Within r²SCAN+rVV10, the reaction Si-O + NH3 → Si-NH2 + H-O of one molecule with one Si-O bond in amorphous phase of TiSi2O6 (one bond chosen as representative, 1.61 Å long, coordination 4 O at the attacked Si and 2 Si at the leaving O, angle at that O 134°) (remark: this method missed its lab check on reaction energies; a learned potential made the glass; other bonds change too; the search is unsure in glasses with a metal; the attacked bond doesn't fully break; counted from a lower form of the glass) is found to have a reaction energy relative to the gas-phase molecule and the pristine glass (negative = exothermic) of 0.87 eV. Within RPBE//rev-vdW-DF2, the reaction Al(acac)(CH3)2* → Al(CH3)2* + acac* on Rh(100) (acac: acetylacetonate) (remark: this method puts whole depositions too far uphill) is found to have a reaction energy with each species adsorbed separately of 0.61 eV. Within RPBE//rev-vdW-DF2, the reaction Co(EtCp)2* + H* → Co(EtCp)* + EtCpH* on Co(0001) (EtCpH: 1-ethylcyclopentadiene) (remark: this method puts whole depositions too far uphill) is found to have a reaction energy with each species adsorbed separately of -0.29 eV. Within optB88-vdW//rev-vdW-DF2, the elementary step *NH → *H + *N on the Al-terminated (10-11) surface of Ni2Al3 (remark: not checked against measurements) is found to have a reaction energy with each species adsorbed separately of -0.52 eV. Within rev-vdW-DF2, the reaction N2* → 2 N* on Sc/Si-terminated ScSi(010) (axes c < a < b) (remark: not checked against measurements) is found to have a reaction energy with each species adsorbed separately of -1.14 eV. Within r²SCAN on r²SCAN+rVV10 geometries, the reaction Si-H + CH3OH → Si-OCH3 + H2 of one molecule with one Si-H bond in hydrogenated amorphous silicon (a-Si:H) containing 10% hydrogen (H12Si108 supercell) (a single Si–H bond, 1.49 Å, chosen for a low product, whose attacked Si has 1 H and 3 Si nearest neighbours and whose leaving H has 1 Si) (remark: the same calculation in r2SCAN+rVV10 missed its lab check on reaction energies; a learned potential made the glass; some cells of the glass have a lower form) is found to have a reaction energy ΔE (from the isolated molecule and bare glass, byproduct released as gas, negative if favorable) of -0.52 eV. The etch step H(g) → H (on the site's neighbour Si), with the surface's Si-Si parted (the first reaction of H• near the Si-Si chain bond of (*Si)(*SiH)2SiH) on Si(110) surface with each topmost Si atom bonded to one H atom (1.25 nm² supercell) was studied in HSE06-D3(BJ)//r²SCAN+rVV10 (remark: not checked against measurements), where its ΔE_rxn from isolated reactants to product equals -0.87 eV. Within r²SCAN+rVV10//rev-vdW-DF2, CHC(O)O* → CC(O)O* + H* on Ir(100) (remark: not checked against measurements) is found to have a reaction energy with each species adsorbed separately of 0.23 eV. Within rev-vdW-DF2, CH3OH(ad) → CH3O(ad) + H(ad) on EtCp/Ru(10-15) (EtCp precoverage 1.8 × 10¹⁴ cm⁻²) (1.69 nm² surface supercell) (remark: not checked against measurements) is found to have a reaction energy with each species adsorbed separately of -1.04 eV. Within HSE06-D3(BJ)//r²SCAN+rVV10, the reaction H* + H* → H2(g) (recombinative desorption) at neighbouring atoms of two dimers in one row (Ge-H and Ge-H) on H-terminated Ge(001)-(2×1) under −1.5% in-plane strain (surface cell area 2.48 nm²) (remark: not checked against measurements) is found to have an E_rxn to fully separated products of 1.67 eV, a pre-desorption reaction energy (to adsorbed products) of 1.66 eV and a desorption energy E_des (gaseous product) of 0.02 eV. Within optB88-vdW//rev-vdW-DF2, the reaction Ni(CH2CHCH2)2* → Ni(CH2CHCH2)(CH2CHCH)* + H* on Ni-terminated δ-Ni2Si(100) (axes b < a < c) (remark: this method puts whole depositions too far uphill) is found to have a reaction energy with each species adsorbed separately of 0.36 eV. Si3H8* → SiH3SiHSiH3* + H* on Ni-precovered, Si-terminated NiSi2(111) (15.6 Ni/nm²) (1.15 nm² surface supercell) was studied in RPBE//rev-vdW-DF2 (remark: not checked against measurements; an adsorbate has partly split; it may split as it lands; the surface itself rearranges; an adsorbed state may be short-lived), where its reaction energy with each species adsorbed separately equals 0.41 eV. The reaction O-H* + SiH2(NEt2)2 → O-SiH2(NEt2)* + HNEt2 (first ligand exchange) on hydroxylated anatase-phase TiO2 (001), terminal OH site density 4.7 per nm² (surface cell area 1.28 nm²) was studied in rev-vdW-DF2//r²SCAN+rVV10 (remark: not checked against measurements), where its reaction energy after desorption of the gaseous product, relative to the separated reactants equals -0.99 eV, its energy of reaction from isolated reactants to adsorbed products, before any product desorbs equals -1.36 eV and its desorption energy E_des (gaseous product) equals 0.38 eV. Within RPBE//rev-vdW-DF2, the reaction MoH2Cp2* + H* → MoH2(Cp)* + CpH* on Mo(110) (remark: this method puts whole depositions too far uphill; an adsorbate's ring lies on the surface, and has nearly left its metal) is found to have a reaction energy with each species adsorbed separately of -0.05 eV. Pt(CH2CCH2)* → Pt* + CH2CCH2* on the Pt(111) surface was studied in r²SCAN+rVV10//rev-vdW-DF2 (remark: this method puts whole depositions too far uphill), where its reaction energy with each species adsorbed separately equals 0.15 eV. Within r²SCAN on r²SCAN+rVV10 geometries, the reaction Ca-O + H2 → Ca-H + H-O of one molecule with one Ca-O bond in amorphous phase of CaMgSi2O6 (one 2.33 Å bond picked as representative, attacked Ca with 8 O and leaving O with 1 Si + 1 Mg + 2 Ca at 84°/91°/140° to the bond) (remark: the same calculation in r2SCAN+rVV10 missed its lab check on reaction energies; a learned potential made the glass; other bonds change too; the search is unsure in glasses with a metal) is found to have a reaction energy relative to the gas-phase molecule and the pristine glass (negative = exothermic) of 2.05 eV.